Simulation summary

formula  functional  interface energy per unit area [J/m2]
α-Ga2O3(11-20) contacted by PdSi  DFT (r2SCAN)  -0.93
Sr on Ge(110)  DFT (r2SCAN)  -1.42
Si(110) contacted by MgRh  DFT (r2SCAN)  -0.80
Si(001) contacted by K  DFT (r2SCAN)  0.14
ZnO(000-1) contacted by YCu2  DFT (r2SCAN)  -2.82
GdSi on Si(001), with segregated Pd  DFT (r2SCAN)  0.56
α-Ga2O3(11-20) contacted by IrGe  DFT (r2SCAN)  0.69
GaAs(110) contacted by PtAl2  DFT (r2SCAN)  0.94
Si(001) contacted by Gd3Si5  DFT (r2SCAN)  1.15
GaN(0001) contacted by ZrCr2  DFT (r2SCAN)  -0.57
Ge(001) contacted by ZrSi  DFT (r2SCAN)  0.85
6H-SiC(000-1) contacted by VZn3  DFT (r2SCAN)  1.61
Ni5Ga3 on β-Ga2O3(100)  DFT (r2SCAN)  1.68
Ti5Si3 on 4H-SiC(000-1)  DFT (r2SCAN)  2.22
YZn12 on ZnO(10-10)  DFT (r2SCAN)  0.00
Ni5Ga3 on AlGaN2(000-1)  DFT (r2SCAN)  2.08
WB2 on 4H-SiC(000-1)  DFT (r2SCAN)  1.20
β-Ga2O3(100) contacted by FeB4  DFT (r2SCAN)  2.70
GdSi on AlSb(001)  DFT (r2SCAN)  0.26
4H-SiC(0001) contacted by ZrC  DFT (r2SCAN)  1.89
InGaAs2(110) contacted by MgY  DFT (r2SCAN)  -1.91
4H-SiC(0001) contacted by IrGa  DFT (r2SCAN)  1.00
AlN(0001) contacted by PtGe2  DFT (r2SCAN)  1.64
AlGaN2(000-1) contacted by VCoSi  DFT (r2SCAN)  1.93
VGe2 on 4H-SiC(000-1)  DFT (r2SCAN)  2.10
Hf2Ga on β-Ga2O3(-201)  DFT (r2SCAN)  -2.41
ErAs on 3C-SiC(001)  DFT (r2SCAN)  2.39
GaP(001) contacted by HfGe2  DFT (r2SCAN)  0.39
Si(110) contacted by Pt2Si  DFT (r2SCAN)  0.60
Si(110) contacted by Ti5Si3, with interfacial Er  DFT (r2SCAN)  0.09
AlN(000-1) contacted by Cr  DFT (r2SCAN)  3.44
β-Ga2O3(001) contacted by ZrGe2  DFT (r2SCAN)  0.85